First-principles data

We ran optB88-vdW//rev-vdW-DF2 on the surface step CH₂C(O)CHCC(C)CC* + O* → CHC(O)CHCC(C)CC* + OH* on the (101̄1) face of ruthenium (remark: not checked against measurements) and found that its reaction energy at infinite separation of the adsorbed species is 0.54 eV.
When *SiCl₄ → *SiCl₃ + *Cl over Mo(321) is calculated with RPBE//rev-vdW-DF2 (remark: not checked against measurements), the reaction energy at infinite separation of the adsorbed species is -1.87 eV.